GGA-PBEsol run on NbWMo6 (space group P4/mmm), neutral Nb-on-W antisite, 32-atom cell finished: DOS near EF (about ±0.4 eV) = 0.499 states/eV per atom
HSE06 hybrid DFT run on ordered LaTe0.5Se0.25S0.25 (space group P2/m) finished: calculated electronic band gap = 0.00 eV
vdW-DF run on IrCu (space group C2/m), (100) surface, 10.7 Å film finished: DOS near EF (about ±0.2 eV) = 1.247 states/eV per atom
MACE-MPA-0+D3(BJ) (machine-learned potential) run on SnGeSi2O8 (space group P1) finished: volume = 15.8 Å³ per atom
PET-OMat-S (machine-learned potential) run on titanium diselenide (space group C2/m), Ta incorporated on the Ti sublattice, 1 in 12 (remark: doubtful: it includes the strain energy of another functional's geometry) finished: substitution energy = 0.85 eV
HSE12s run on plutonium trichloride (space group P63/m) finished: magnetic moment = 1.25 μB/atom
rVV10 run on Br4MnPb (space group P2/m), sheet, 2 layers finished: cleaving energy = 0.26 J/m²
PBEsol+DMFT run on Nb3Se2 (space group Fmmm) finished: largest screened d-shell local moment in the paramagnetic phase = 0.082 μB, largest instantaneous d-shell magnetic moment = 1.718 μB, ratio of the quasiparticle effective mass to the band mass = 1.098
GGA-PBEsol run on Ba2PdPH (space group P21/m) finished: volume = 24.8 Å³ per atom
GGA-PBEsol run on vanadium (space group Im-3m), substitutional Sc, 1 in 32 finished: substitution energy = 1.38 eV
HSE06 hybrid DFT run on Cu2Sn3 (space group P63/mmc), (0001) surface plane, 12.6 Å film finished: WF = 4.24 eV
r²SCAN+D3(BJ) run on ordered ZrPtS0.5Se3.5 (space group P3m1), Bi incorporated on the Se sublattice (site 3 of 7), 1 in 21 finished: DOS near EF (about ±0.4 eV) = 0.224 states/eV per atom
r2SCAN meta-GGA run on SrCa3Mg (space group Pm-3m), In substituting for Mg, 1 in 6 finished: average distance from the impurity site to the 8 nearest atoms = 3.437 Å, per-atom volume change ΔV/V0 = -1.572 %
GGA-PBEsol run on CMg2Y6 (space group C2/m), (001) surface plane, 17.1 Å film finished: DOS near EF (about ±0.2 eV) = 1.379 states/eV per atom
r2SCAN meta-GGA run on β-Li3TaO4 (space group C2/c), Ge substituting for Ta, 1 in 4 finished: total spin magnetic moment of the cell = 1 μB, largest local spin magnetic moment μ_spin = 0.450 μB
GGA-PBEsol run on BiMg5, (10-10) film, about 8 Å thick ({11-20} on the underlying hexagonal axes) finished: DOS near EF (about ±0.2 eV) = 0.436 states/eV per atom
r2SCAN meta-GGA run on Al2Ti (space group Pmmn), (001) surface plane, 8.4 Å film finished: specific surface energy = 1.57 J/m²
HSE06 hybrid DFT run on Ca3Cu3Zn8 (space group C2/m) finished: DOS near EF (about ±0.4 eV) = 0.357 states/eV per atom
r²SCAN+rVV10 run on C2CrO6Tl (space group R-3), neutral vacancy on the O sublattice, 30-atom cell finished: total spin magnetic moment of the cell = 9 μB, largest local spin magnetic moment μ_spin = 2.625 μB
HSE12s run on Hf4N7TiZr2 (space group R3m), O incorporated on the N sublattice (site 4 of 7), 14.3% O finished: DOS near EF (about ±0.4 eV) = 0.295 states/eV per atom
GGA-PBEsol run on ordered TiPtGe0.6Si0.4 (space group R3m), Au incorporated on the Pt sublattice (site 2 of 5), 20% Au (remark: doubtful: the moment doesn't fit the electron count, so bands are partly filled on this k-mesh) finished: total spin magnetic moment of the cell = 0.706 μB, largest local spin magnetic moment μ_spin = 0.479 μB
HSE06 hybrid DFT run on NaAcTe2 (space group R-3m), (11-20) surface, 7.1 Å film finished: calculated minimum vertical band gap = 1.800 eV
HSE06 hybrid DFT run on CrHf2In (space group P4/mmm) finished: calculated electronic band gap = 0.00 eV
TPSSh run on Cd2Pb3S5 (space group C2/m), neutral vacancy on the S sublattice (site 2 of 3), 30-atom cell (remark: doubtful) finished: calculated widest gap in the density of states around EF = 0.749 eV
r2SCAN meta-GGA run on As2BaIrMn (space group I-4m2) (remark: not the ground state) finished: DOS near EF (about ±0.2 eV) = 0.598 states/eV per atom, electron spin polarization in an energy window around EF = 36.11 %, largest local spin magnetic moment μ_spin = 3.631 μB
r2SCAN meta-GGA run on Ti5Ru2C3 (space group R-3m), neutral Ru vacancy, 40-atom cell finished: DOS near EF (about ±0.4 eV) = 0.502 states/eV per atom
HSE06 hybrid DFT run on HgS2Sn (space group P-1), (100) surface plane, 3.7 Å film finished: WF = 5.77 eV
GGA-PBEsol run on Zr3Pd2In (space group P4/mmm) finished: formation energy per atom = -0.54 eV atom⁻¹
SevenNet-l3i5 (machine-learned potential) run on Ba2TiSnO6 (space group Fm-3m) finished: formation energy per atom = -2.65 eV atom⁻¹
HSE06 hybrid DFT run on Ge2PtZr2 (space group P4/mbm), (100) surface plane, 9.8 Å film finished: WF = 3.50 eV
GGA-PBEsol run on Ca4Pt2Pd (space group R-3m) finished: DOS near EF (about ±0.4 eV) = 0.315 states/eV per atom, isotropic shear modulus μ (Hill approximation) = 25.95 GPa, VRH Young's modulus = 67.79 GPa, C11 = 91.67 GPa, C12 = 44.20 GPa, C13 = 41.38 GPa
GGA-PBEsol run on ilmenite-type zinc metastannate, Sc incorporated on the Zn sublattice, 1 in 8 finished: substitution energy = -4.42 eV